| Formula | Case | Functional | Remark | Result |
|---|---|---|---|---|
| amorphous SiO₂ with a methylated surface, used as a model of SiOCH, having 2.8 Si-CH₃ and 1.4 OH per square nanometer | reaction O-H* + SiH2I2 → O-SiHI2* + H2, surface cell area 1.45 nm² | HSE06-D3(BJ)//r2SCAN+rVV10 | r2SCAN+rVV10 missed its lab check on barriers; one patch of a glass that a learned potential made; the slab may have a lower form | activation barrier relative to the adsorbed state 1.60 eV; saddle-point energy relative to the isolated reactants 0.76 eV |
| O vacancy near the interface of SiO₂ on Si-strained Si₀.₇₅Ge₀.₂₅(001) | 2.0 Å into the amorphous SiO2 from interface 1, total charge 0, reaction: Si-Si + H2O → Si-OH + H-Si | r2SCAN | one path at one site in one model; only H's modes are counted, with one too many at the saddle; not checked against measurements | zero-point energy of the transition state minus that of the reactant state, with hydrogen -0.148 eV; ΔZPE of the forward barrier for D -0.105 eV; zero-point energy correction to the reverse barrier for hydrogen -0.049 eV; ZPE(transition state) − ZPE(final state) for deuterium -0.035 eV; ΔZPE of reaction for H -0.099 eV; ΔE_ZPE (reaction, D) -0.070 eV |